First-principles data

[r2SCAN meta-GGA] triclinic strontium molybdenum tungsten sulfide SrMoW5S8 (P1), under 5 GPa: density of states within about 0.4 eV of the Fermi level = 0.439 states/eV per atom
[r2SCAN meta-GGA] orthorhombic Sc3CoGaAl2SnGe (Ima2): density of states within about 0.4 eV of the Fermi level = 0.369 states/eV per atom
[r2SCAN meta-GGA] orthorhombic hafnium nickel silicide Hf2NiSi3 (Fmmm): density of states within about 0.4 eV of the Fermi level = 0.238 states/eV per atom
[HSE06 hybrid DFT] monoclinic ordered Hf0.25Zr0.75Si2 (Cm), ordered, space group Cm: density of states within about 0.4 eV of the Fermi level = 0.224 states/eV per atom
[r2SCAN meta-GGA] orthorhombic Hf15Co intermetallic (Cmmm): density of states within about 0.4 eV of the Fermi level = 1.317 states/eV per atom
[r2SCAN meta-GGA] monoclinic lanthanum yttrium gold silicide La3YAu4Si4 (C2/m): density of states within about 0.4 eV of the Fermi level = 0.448 states/eV per atom
[HSEsol] tetragonal uranium gold antimonide UAuSb2 (P4/nmm), under biaxial strain of +2% in the (001) plane: density of states within about 0.4 eV of the Fermi level = 0.466 states/eV per atom
[DFT (PBEsol)] orthorhombic tantalum niobium nitride TaNb5N6 (Amm2): density of states within about 0.4 eV of the Fermi level = 0.151 states/eV per atom